First-principles data

- MgPd9Ga2 in No. 123: DFT-r2SCAN mean imaginary part of the interband dielectric function from 800 to 2500 nm 41
- ScIrSi in No. 189: DFT-r2SCAN mean imaginary part of the interband dielectric function from 800 to 2500 nm 20
- Ba2Pd6Bi in No. 12: DFT-r2SCAN mean imaginary part of the interband dielectric function from 800 to 2500 nm 25
- Tb5Tl3 in P63/mcm: DFT-r2SCAN mean imaginary part of the interband dielectric function from 800 to 2500 nm 27
- TiRh6Al5 in Cmmm: DFT-r2SCAN mean imaginary part of the interband dielectric function from 800 to 2500 nm 22
- Mg2RhIr2Zn5 in P4/mbm: DFT-r2SCAN mean imaginary part of the interband dielectric function from 800 to 2500 nm 30
- IrPd3Ge4 in No. 6: DFT-r2SCAN mean imaginary part of the interband dielectric function from 800 to 2500 nm 28
- Sc3Ru2PdGa3 in No. 189: DFT-r2SCAN mean imaginary part of the interband dielectric function from 800 to 2500 nm 47
- Y2Ir5P2 in No. 123: DFT-r2SCAN mean imaginary part of the interband dielectric function from 800 to 2500 nm 32
- TiW4Cr in C2/m: DFT-r2SCAN mean imaginary part of the interband dielectric function from 800 to 2500 nm 48
- Zr2VMn3 in No. 166: DFT-r2SCAN mean imaginary part of the interband dielectric function from 800 to 2500 nm 37
- SrPtGa2Si in No. 44: DFT-r2SCAN mean imaginary part of the interband dielectric function from 800 to 2500 nm 22
- PuIr3B2 in No. 191: DFT-r2SCAN mean imaginary part of the interband dielectric function from 800 to 2500 nm 21
- Sc4C2BiSb in No. 187: DFT-r2SCAN mean imaginary part of the interband dielectric function from 800 to 2500 nm 27
- Sc2Ru2C3 in No. 12: DFT-r2SCAN mean imaginary part of the interband dielectric function from 800 to 2500 nm 34
- YNiPdGe2 in I-4m2: DFT-r2SCAN mean imaginary part of the interband dielectric function from 800 to 2500 nm 25